Computed values

Formula & Symmetry & System & Theory & Remark & Result & measured \\
\hline
Sc2Ag2C & R-3m, #166 & - & r2SCAN & - & enthalpy of formation -0.39 eV/atom & - \\
zinc metasilicate ilmenite & - & -2.25% uniaxial strain along [1-100] & PBEsol & without LO-TO splitting & highest optical phonon frequency at Γ 788 cm⁻¹ & - \\
stannite-type Cu2ZnSiTe4 & - & -2.4% biaxial strain in the (100) plane & PET-OMat-S+D3(BJ) (machine-learned potential) & - & strain energy 6.732 meV/atom; mean in-plane stress σ_∥ (positive = tensile) -1.696 GPa & - \\
NbWSe4 & Cm, #8 & - & rVV10 & without LO-TO splitting & highest optical phonon frequency at Γ 281 cm⁻¹ & - \\
SnSiP2 & I-42d, #122 & - & PET-MAD-S 1.6 (machine-learned potential) & - & lowest optical-branch frequency at the BZ center (negative for an imaginary mode) 43.09 cm⁻¹ & - \\
LiCuInAlTe2S2 & P1, #1 & - & revPBE0 & - & G_VRH 21.05 GPa; E_VRH 54.24 GPa; maximum phonon frequency at Γ (simulation cell) 414.0 cm⁻¹; E_mix (ref. LiCuInAlTe4 and LiCuInAlS4, both I-4) 29.86 meV/atom; Poisson's ratio ν_H in the Hill approximation 0.288; v_L (polycrystal) 4.038 km/s & - \\
CaTiZnGa & F-43m, #216 & on the lattice of CaScZnGa & r2SCAN & - & net spin moment 0.35 μB/atom & - \\
AgAuSn4Bi6 & P1 & - & PET-MAD-S 1.6 (machine-learned potential) & - & transverse elastic wave velocity in the polycrystal 1.177 km/s; Debye temperature from elastic constants 117.9 K & - \\
Ga3In2Bi5 & I-4m2, #119 & +1.6% biaxial strain in the (100) plane & PET-OMat-S (machine-learned potential) & - & lowest optical-branch frequency at the BZ center (negative for an imaginary mode) 22.50 cm⁻¹ & - \\
Zr2SnC MAX phase & P63/mmc & - & optB86b-vdW & - & mean atomic volume 17.9 Å³/atom & - \\
Mg2Hf2Pd & I4/mmm, #139 & - & SCAN & - & DOS within ~0.2 eV of E_F 0.967 states/eV per atom & - \\
Ca4As2BrI & R-3m, #166 & on the lattice of Sr4As2BrI & HSE06 & - & calculated direct band gap 2.317 eV & - \\
Ag2Al7 & P-31m & - & r2SCAN & - & a-axis lattice constant 5.007 Å; lattice parameter c 6.749 Å; crystallographic density D_x 4.584 g/cm^3; average distance from each atom to its closest neighbor 2.782 Å & - \\
Zr3Co4Ge4 & Immm & -2.4% biaxial strain in the (001) plane, other dimensions held & LDA & - & calculated band gap E_g 0.00 eV & - \\
CaSiAs2 & I-42d, #122 & - & HSE06 & without LO-TO splitting & highest optical phonon frequency at Γ 423 cm⁻¹ & - \\
GeSi11C2 & R3m & -2.4% uniaxial strain along [0001] & PBEsol & - & lowest optical-branch frequency at the BZ center (negative for an imaginary mode) 54.85 cm⁻¹ & - \\
CdSe & Fm-3m & +2.4% biaxial strain in the (110) plane, other dimensions held & PBEsol+SOC & - & calculated band gap E_g 0.00 eV & unstrained CdSe (wurtzite, P63mc): band gap 1.75 eV (298 K) \\
Fe2PdPtNi4B4 & Amm2, #38 & - & r²SCAN+rVV10 & doubtful: it includes the strain energy of another functional's geometry & enthalpy of formation -0.15 eV/atom & - \\
HgMnSeTe & P3m1, #156 & - & PBEsol & not the ground state & enthalpy of formation -0.09 eV/atom & - \\
NaSe & Cmce & - & r2SCAN & doubtful: it relaxed to a cell whose proportions differ from the given one's by over 8% & mean atomic volume 24.7 Å³/atom & - \\
Cd3HgZn2Se6 & P3m1, #156 & - & LC-ωPBE & - & calculated band gap E_g 5.75 eV & - \\
ZrW2S5Se & Cm, #8 & at 4.5 GPa & GFN1-xTB (tight binding) & - & lowest optical-branch frequency at the BZ center (negative for an imaginary mode) 66.51 cm⁻¹ & - \\
Ga6N2SbAs3 & P1, #1 & - & r2SCAN & - & compression modulus 86 GPa & - \\
cupric oxide & P42/mmc, #131 & on the lattice of AgO & PBEsol+DMFT & - & calculated band gap E_g 2.31 eV & - \\